Simulation summary

Crystal & Symmetry & Case & Functional & Density of states within about 0.2 eV of the Fermi energy [states/eV per atom] \\
\hline
TaMo2 (110) & P4/mmm & 6.7 Å thick layer & HISS & 0.870 \\